Simulation summary

cubic zirconium carbide, Nb at the Zr position, substitution level 1/16; r²SCAN+SOC; substitutional energy 0.53 eV
orthorhombic InAsS₃ (No. 62), Si at the As position, substitution level 1/8; DFT (LDA) (remark: doubtful: it includes the strain energy of another functional's geometry); substitutional energy -0.15 eV
orthorhombic Rb₂Pt₃S₄ (rubidium platinum sulfide) (No. 69), Bi at the S position, substitution level 1/16; r²SCAN+rVV10; substitutional energy 2.14 eV
Heusler NbRu₂Al, Zn at the Ru position, substitution level 1/16; rVV10 (remark: doubtful: it includes the strain energy of another functional's geometry); substitutional energy 1.64 eV
Cu4NiSi2S7 (P1), Ge substituting for Si, 1 in 4; DFT-r2SCAN (remark: doubtful: it includes the strain energy of another functional's geometry); substitutional energy 0.84 eV
tetragonal LiCd₂InTe₄ (lithium cadmium indium telluride) (No. 121), Si at the In position, substitution level 1/4; mBEEF (remark: doubtful: it includes the strain energy of another functional's geometry); substitutional energy 2.16 eV
monoclinic CdHg₃ZnS₅ (cadmium mercury zinc sulfide) (No. 8), Ga at the Hg position (site 3 of 3), substitution level 1/9; DFT-r2SCAN (remark: doubtful); substitutional energy -0.85 eV
trigonal MnTe₂ (manganese ditelluride) (No. 164), Fe at the Mn position, substitution level 1/9; r²SCAN+rVV10 (remark: doubtful: it includes the strain energy of another functional's geometry); substitutional energy 1.43 eV